At the HSE06 level, Ir at a substitutional site in diamond cubic silicon [Fd-3m, cubic] (charge 0, spin 1/2, about C3v symmetry, nucleus: Si with 1 Ir at 2.31 Å and 3 Si at 2.35 to 2.39 Å, 2.31 Å from the atom with the most spin, mean of 3 alike) (remark: rough, as it's sensitive to the k-mesh; the isotropic part lacks core polarization) shows a ²⁹Si principal hyperfine coupling constant (smallest in magnitude) of 2.12 MHz, a ²⁹Si hyperfine parameter A2 (principal values ordered by magnitude) of 3.79 MHz and a silicon-29 hyperfine interaction along the principal axis of strongest coupling of -5.69 MHz.